| compound | symmetry | case | functional | remark | result |
|---|---|---|---|---|---|
| Ti2IrNiGe2 | Pmn21, no. 31 | - | PET-OMat-S (machine-learned potential) | - | lowest optical phonon at the zone centre (negative if imaginary) 70.32 cm⁻¹ |
| InGa3Se4 | P3m1, no. 156 | Cl-on-Se substitution (Cl_Se) (site 3 of 4), 1 of 16 replaced | PET-OMat-S (machine-learned potential) | doubtful: it includes the strain energy of another functional's geometry | substitution energy 0.1 eV |
| (001) Rh3Te4 surface | C2/m, no. 12 | 5.9 Å slab | DFT-PBEsol | - | work function 4.8 eV |
| In3AsSb2 | Cm | neutral Sb-on-As antisite, 30-atom cell, from the pure elements | DFT-PBEsol | doubtful: it includes the strain energy of another functional's geometry | defect formation energy 0.1 eV |